DFT results

Compound	Case	Functional	Remark	¹¹⁵In quadrupole coupling C_Q (eQV_zz/h) [MHz]	Electric field gradient asymmetry parameter
amorphous InGaZnO₄ with a low mass density of 5.24 g cm⁻³	In atom (with a share of the trapped electrons; neighbours O at 2.10, 2.12 and 2.19 Å; nearest metal Zn at 2.53 Å; 1.8 Å from the defect) at an O vacancy (charge 0; the missing O was bonded to 2 In and 1 Zn; nearest metals In at 1.8 Å, Zn at 2.1 Å, In at 2.5 Å, Ga at 3.1 Å and Ga at 3.6 Å)	r2SCAN	such values missed their lab check, which had only other elements; a learned potential made the glass	338	0.86